First-principles data

RPBE//r²SCAN+rVV10 predicts that a neutral C atom on P's site in adsorbate-free InP(111)A in its (2×2) phase (lateral cell area of 1.80 nm²) (remark: r2SCAN+rVV10 missed its lab check; a carrier lies partly on the slab's underside) has an energy of segregation from the sixth to the second atomic layer at a threefold site, negative when favourable of 0.25 eV and a ΔE<sub>seg</sub> (L6 → L4), <0 favourable of 0.09 eV.
r²SCAN+rVV10 gives a neutral Se atom on As's site in adsorbate-free GaAs(111)A in its (2×2) phase (lateral cell area of 1.66 nm²) (remark: this method missed its lab check; may include the trapping of the dopant's carrier) an energy of segregation from the sixth to the second atomic layer at a threefold site, negative when favourable of -0.59 eV and a ΔE<sub>seg</sub> (L6 → L4), <0 favourable of -0.12 eV.